[PBEsol] (010)-oriented W3Ge2Si4 surface (space group Fmm2, No. 42), 13.9 Å film: electronic density of states near the Fermi level (within about 0.2 eV) = 0.537 states/eV per atom
[PBE] ZrO2 (space group P42/nmc), Hf substituting for Zr, 1 in 8: a = 3.618 Å, lattice constant c = 5.275 Å, doped-site bond distance d_avg, averaged over the 4 nearest neighbours = 2.072 Å, change in average atomic volume = -0.231 %
[PBE] orthorhombic CrVO4 (space group Cmcm), (110) surface, 4.6 Å film: largest local magnetic moment (spin contribution) = 2.627 μ_B
[PBE] (010)-oriented CoZr2P surface (space group P2_1/m, No. 11), 3.6 Å film: theoretical energy gap = 0.00 eV
[LDA] galena (PbS) (space group Fm-3m), (110) surface, 8.3 Å film: theoretical smallest direct gap = 1.136 eV [measured: bulk PbS (rocksalt, Fm-3m): smallest direct gap 0.41 eV (300 K, direct)]
[PBE] ordered InAs0.75P0.25 (space group P-42m, No. 111), Se(P) center, under +1.6% of biaxial strain in the (001) plane, 1 in 4: a = 6.231 Å, lattice constant c = 6.105 Å, doped-site bond distance d_avg, averaged over the 4 nearest neighbours = 2.810 Å, change in average atomic volume = 1.365 %
[PET-OMat-S (machine-learned potential)] (10-10)-oriented HfSi surface (space group P6_3/mmc, No. 194), 12.9 Å film: surface formation energy = 1.29 J m⁻²
[PBEsol+D3(BJ)] Bi2SSeTe (space group R3m, No. 160), free-standing 2D crystal, 1 layer: theoretical energy gap = 1.24 eV